crystal & symmetry & method & bulk elastic modulus [GPa] \\
\hline
InAl4N5 & I-4 & PBEsol & 187 \\
ScZn$_3$GaO$_6$ & R3m & MACE-MPA-0 (machine-learned potential) & 147 \\